Task: estimate the transition-state theory on r2SCAN+rVV10 with PBEsol's prefactor result for a single Ru adatom on Cu(100) with 0.25 ML Co substituted into the top layer (remark: not checked against measurements; the added element's arrangement is assumed; the prefactor is assumed, and may be tenfold off).
Answer: atomic exchange rate per path, adatom with surface atom, at 25 °C 0.00094 s⁻¹, atomic exchange rate per path, adatom with surface atom, at 100 °C 1.3 s⁻¹, atomic exchange rate per path, adatom with surface atom, at 250 °C 5100 s⁻¹ and atomic exchange rate per path, adatom with surface atom, at 400 °C 500000 s⁻¹